DFT results

lead dibromide (PbBr2) (Fm-3m, cubic) by GGA-PBEsol → G_Hill 10.37 GPa, aggregate Young's modulus Y (VRH) 28.47 GPa, stiffness matrix element C11 67.53 GPa, stiffness matrix element C12 22.34 GPa, stiffness matrix element C44 5.78 GPa
BaAgAs (P63/mmc) by GGA-PBEsol → G_Hill 32.03 GPa, aggregate Young's modulus Y (VRH) 79.67 GPa, stiffness matrix element C11 114.1 GPa, stiffness matrix element C12 36.43 GPa, stiffness matrix element C13 29.81 GPa, stiffness matrix element C33 65.23 GPa
MoSi2-type OsAl2, ε_biax = +1% in the (110) plane by GGA-PBEsol → G_Hill 143.3 GPa, aggregate Young's modulus Y (VRH) 342.4 GPa, energy relative to the unstrained structure 3.715 meV per atom, mean in-plane normal stress in the tension-positive convention 4.268 GPa, νH 0.195
BaCdO2 (P4/mmm, tetragonal) by GGA-PBEsol → G_Hill 39.59 GPa, aggregate Young's modulus Y (VRH) 104.0 GPa, highest Γ-point phonon frequency of the simulation cell 383.4 cm^-1, νH 0.314, vL (polycrystal) 4.617 km s⁻¹, polycrystalline transverse sound velocity 2.405 km s⁻¹